Crystal & System & Theory & Remark & Result \\
\hline
bare Ru(0001) & tetrakis(dimethylamido)hafnium adsorbed on a full inhibitor layer of diethyl sulfide (bound by Et2S → C2H5S* + C2H5*; 2.5 per nm²), 1.57 nm² cell, gas at 10 Pa & transition-state theory on r2SCAN+rVV10 & not checked against measurements; with estimated vibrations & log10 of the equilibrium fractional coverage by the intact molecule at 250 °C, ignoring reactions -7.5 \\
non-crystalline HfO$_{2}$ with 6.7 surface OH groups per square nanometer & tetrakis(dimethylamido)hafnium adsorbed on a full inhibitor layer of trimethoxy(propyl)silane (bound by Si(nPr)(OMe)3 + H* → SiC5H13O2* + CH4O; 2.5 per nm²), cell footprint 1.19 nm², gas pressure set to 10 Pa & transition-state theory on rev-vdW-DF2//r2SCAN+rVV10 & not checked against measurements; one patch of a glass that a learned potential made; with estimated vibrations & log10 of the equilibrium fractional coverage by the intact molecule at 250 °C, ignoring reactions -10.5 \\
amorphous Si$_{3}$N$_{4}$ surface with 4.3 NH$_{2}$ nm⁻² and 4.3 NH nm⁻² & methoxo(methyl)bis(methylcyclopentadienyl)hafnium adsorbed on a full inhibitor layer of acetic acid (bound by AcOH + NH2* → C2H3O2* + NH3; 4.3 per nm²), cell footprint 1.16 nm², gas pressure set to 10 Pa & transition-state theory on optB88-vdW//r2SCAN+rVV10 & not checked against measurements; one patch of a glass that a learned potential made; the slab has a lower form; with estimated vibrations & log10 of the equilibrium fractional coverage by the intact molecule at 250 °C, ignoring reactions -5.1 \\
amorphous Al2O3 with 7.2 OH per nm² & Mo(CO)6 adsorbed on a full inhibitor layer of isopropanol (bound by iPrOH + OH* → C3H7O* + H2O; 3.6 per nm²), 1.11 nm² cell, gas at 10 Pa & transition-state theory on rev-vdW-DF2//r2SCAN+rVV10 & not checked against measurements; one patch of a glass that a learned potential made; the slab has a lower form; with estimated vibrations & log10 of the equilibrium fractional coverage by the intact molecule at 250 °C, ignoring reactions -10.2 \\
non-crystalline SiO$_{2}$ with 4.1 surface OH groups per square nanometer & RuO4 adsorbed on a full inhibitor layer of trimethoxy(phenyl)silane (bound by SiPh(OMe)3 + H* → SiC8H11O2* + CH4O; 2.1 per nm²), cell footprint 1.45 nm², gas pressure set to 10 Pa & transition-state theory on r2SCAN+rVV10 & not checked against measurements; one patch of a glass that a learned potential made; the slab has a lower form; with estimated vibrations & log10 of the equilibrium fractional coverage by the intact molecule at 250 °C, ignoring reactions -7.1 \\
hydroxylated monoclinic ZrO2(-111), with 4.5 bridging OH per nm² & (1-ethyl-1,4-cyclohexadiene)(ethylbenzene)ruthenium adsorbed, 1.33 nm² cell, gas at 10 Pa & transition-state theory on optB88-vdW//r2SCAN+rVV10 & not checked against measurements & log10 of the equilibrium fractional coverage by the intact molecule at 250 °C, ignoring reactions -3.7 \\
clean Cu(111) surface & bis(ethylcyclopentadienyl)ruthenium adsorbed on a full inhibitor layer of pyridine (bound by pyridine → C5H4N* + ½ H2; 4.7 per nm²), less one molecule per cell,, cell footprint 1.48 nm², gas pressure set to 10 Pa & transition-state theory on r2SCAN+rVV10 & not checked against measurements; with estimated vibrations & log10 of the equilibrium fractional coverage by the intact molecule at 250 °C, ignoring reactions -6.5 \\
non-crystalline TiO$_{2}$ with 4.1 surface OH groups per square nanometer & (2,4-dimethylpentadienyl)(ethylcyclopentadienyl)ruthenium adsorbed, cell footprint 1.46 nm², gas pressure set to 10 Pa & transition-state theory on optB88-vdW//r2SCAN+rVV10 & not checked against measurements; one patch of a glass that a learned potential made & log10 of the equilibrium fractional coverage by the intact molecule at 250 °C, ignoring reactions 0.0 \\
clean W(110) surface & bis(cyclopentadienyl)dimethylhafnium adsorbed on a full inhibitor layer of (dimethylamino)trimethylsilane (bound by SiMe3(NMe2) → SiC5H14N* + ½ H2; 2.0 per nm²), less one molecule per cell,, cell footprint 1.48 nm², gas pressure set to 10 Pa & transition-state theory on optB88-vdW//r2SCAN+rVV10 & not checked against measurements; with estimated vibrations & log10 of the equilibrium fractional coverage by the intact molecule at 250 °C, ignoring reactions -0.2 \\
TiN (100), bare & tricarbonyl(1,3-cyclohexadiene)ruthenium adsorbed on a full inhibitor layer of butanal (bound by butanal → C4H7O* + ½ H2; 5.6 per nm²), less one molecule per cell,, cell footprint 1.78 nm², gas pressure set to 10 Pa & transition-state theory on r2SCAN+rVV10 & not checked against measurements; its electronic state is in doubt; with estimated vibrations & log10 of the equilibrium fractional coverage by the intact molecule at 250 °C, ignoring reactions -8.9 \\
bare Mo(110) & bis(tert-butylimido)bis(dimethylamido)molybdenum adsorbed on a full inhibitor layer of acetic acid (bound by AcOH → C2H3O* + O* + ½ H2; 3.9 per nm²), 1.54 nm² cell, gas at 10 Pa & transition-state theory on optB88-vdW//r2SCAN+rVV10 & not checked against measurements; with estimated vibrations & log10 of the equilibrium fractional coverage by the intact molecule at 250 °C, ignoring reactions -5.0 \\
amorphous MoO$_{3}$ with 4.1 OH/nm² (model of the native oxide on Mo) & bis(ethylcyclopentadienyl)ruthenium adsorbed, cell footprint 1.46 nm², gas pressure set to 10 Pa & transition-state theory on r2SCAN+rVV10 & not checked against measurements; an electron probably moves on adsorption; its electronic state is in doubt; one patch of a glass that a learned potential made; the adsorbed molecule is an ion & log10 of the equilibrium fractional coverage by the intact molecule at 250 °C, ignoring reactions -0.1 \\
bare Pt(111) & MoCl5 adsorbed on a full inhibitor layer of aniline (bound by aniline → aniline*; 1.8 per nm²), 1.67 nm² cell, gas at 10 Pa & transition-state theory on r2SCAN+rVV10 & not checked against measurements; with estimated vibrations & log10 of the equilibrium fractional coverage by the intact molecule at 400 °C, ignoring reactions 0.0 \\
non-crystalline Ta$_{2}$O$_{5}$ with 4.7 surface OH groups per square nanometer & tricarbonyl(trimethylenemethane)ruthenium adsorbed on a full inhibitor layer of (dimethylamino)trimethylsilane (bound by SiMe3(NMe2) + H* → SiC3H9* + C2H7N; 3.9 per nm²), cell footprint 1.27 nm², gas pressure set to 10 Pa & transition-state theory on optB88-vdW//r2SCAN+rVV10 & not checked against measurements; one patch of a glass that a learned potential made; the slab has a lower form; with estimated vibrations & log10 of the equilibrium fractional coverage by the intact molecule at 250 °C, ignoring reactions -7.5 \\
Cu$_{2}$O(100) slab with 5.6 bridge-bonded OH per nm² (native Cu oxide model) & MoCl5 adsorbed on a full inhibitor layer of butanethiol (bound by BuSH + OH* → C4H9S* + H2O; 5.6 per nm²), cell footprint 1.43 nm², gas pressure set to 10 Pa & transition-state theory on r2SCAN+rVV10 & not checked against measurements; the adsorbed precursor is ionized, so this holds only at about one per cell; with estimated vibrations & log10 of the equilibrium fractional coverage by the intact molecule at 400 °C, ignoring reactions -6.3 \\
Ge(100)-(2×1), with one H on each dimer atom & methylsilane adsorbed, 1.28 nm² cell, gas at 10 Pa & transition-state theory on r2SCAN+rVV10 & not checked against measurements & log10 of the equilibrium fractional coverage by the intact molecule at 250 °C, ignoring reactions -9.0 \\